DFT results

* Ba4AuIn2 [I4/mmm]: r²SCAN DOS at the Fermi level 0.71 per eV per atom
* LaAu8Ga4 [I4/mmm]: r²SCAN DOS at the Fermi level 0.34 per eV per atom